Simulation summary

* SnSi₃ (#115), at 1 GPa: HSE12 calculated smallest direct gap 1.232 eV
* MoB₃ (#166), (0001)-plane biaxial strain: +0.8%: CHGNet 0.3.0 (machine-learned potential) lowest optical phonon at the zone centre (negative if imaginary) 157.5 cm⁻¹
* InAlBAs₃ (#31): HSE06 calculated smallest direct gap 1.072 eV
* CsRbH₄N₂ (#6): PBEsol mean distance from the Rb site to its 5 nearest neighbours 2.988 Å
* Ba2Ag5LaSe5S (Cm), +1% biaxial strain in the (010) plane: r2SCAN longest distance from Ba to its first shell of neighbours 3.395 Å, strain normal to the (010) plane -0.776 %
* RbScC₂S₅O (#1): PBEsol static dielectric constant 11
* HfTi3Si2C6 (P3m1), +1.5% biaxial strain in the (0001) plane: HSE06 calculated band gap 1.6 eV
* Pb₃CdSe₄ (#12), (010)-plane biaxial strain: -0.75%: PBEsol (remark: doubtful) mean electronic relative permittivity 19.59, long-wavelength refractive index (mean over directions) 4.426
* MgZn₂Se₃ (#36): LDA (remark: doubtful: it includes the strain energy of another functional's geometry) formation energy -0.8 eV/atom
* CsIrS₂ (#166): DD-RSH-CAM calculated band gap 2.5 eV
* Cu₂ZnSnSe₂S₂ (#35): mBEEF density of states within about 0.4 eV of the Fermi level 0.158 states/eV per atom
* RbTl₂NbSe₄ (#121), at 1 GPa: TM calculated smallest direct gap 1.778 eV
* KRb₃Li₂Bi₂ (#6): r2SCAN formation energy -0.5 eV/atom
* Cd₅STe₃Se (#1): r2SCAN electron effective mass 0.10 m_e
* ZrTiZn (I4mm): HSE06 density of states within about 0.2 eV of the Fermi level 0.649 states/eV per atom, mean Fermi velocity 3.942 10⁵ m/s
* La₂N (#123), with the lattice vectors of La₂O: r2SCAN resistivity times mean free path, ρλ (in the basal plane) 10.85 10⁻¹⁶ Ω m², resistivity times mean free path, ρλ (along c) 13.21 10⁻¹⁶ Ω m²
* InGa₅AlSb₇ (#160): PBEsol volume 29 Å³/atom
* Mg2InGa (P4/mmm): r2SCAN density of states within about 0.2 eV of the Fermi level 0.357 states/eV per atom
* TiSiO₄ (#119): r2SCAN+D3(BJ)-ATM (remark: without LO-TO splitting) highest zone-center phonon 815 cm-1
* YCuSe2 (Pnma): PBEsol hole mass (harmonic mean over directions) 0.357 m_e, shear modulus (Hill average) 22.39 GPa, Young's modulus (Hill average) 59.97 GPa, longitudinal speed of sound in a polycrystal 4.009 km/s
* LuOsH₆ (#166): r2SCAN calculated band gap 0.0 eV
* NaCaP (P-62m): PET-OMAD-S (machine-learned potential) shear modulus (Hill average) 30.14 GPa, Young's modulus (Hill average) 73.31 GPa, elastic constant C11 76.72 GPa, elastic constant C12 25.19 GPa, elastic constant C13 22.15 GPa, elastic constant C33 95.96 GPa
* MgCd₂ZnTe₄ (#111): PBEsol formation energy -0.5 eV/atom
* NiAuBi3 (P21/m): MACE-MPA-0 (machine-learned potential) (remark: without LO-TO splitting) highest zone-center phonon 174 cm-1